a single zinc atom on the (211) face of tungsten was studied in PBEsol, where its d$_{TS}$(ad–W), shortest, lowest-barrier hop equals 2.64 Å, its z$_{TS}$ − z$_{top}$(clean) for the lowest-barrier hop equals 1.41 Å, its q$_{Bader}$ at the saddle point of the easiest hop equals -0.02 e and its unsigned Hirshfeld spin moment of the adatom in the transition state for the easiest hop equals 0.00 μ_B.